{"formula": "Sc2GaN3", "sg": "I4/mmm", "case": "-2.4% axial strain in the [001] direction", "xc": "PET-OMat-S (machine-learned potential)", "remark": "without LO-TO splitting", "top zone-centre optical mode [1/cm]": 699}